Calculated properties

| Compound | Symmetry | Case | Method | Lowest zone-centre optic mode frequency (negative when imaginary) [cm^-1] |
|---|---|---|---|---|
| Bi2O2S | P-3m1 | (0001) plane strained biaxially by +1% | DFT-HSE06 | 62.85 |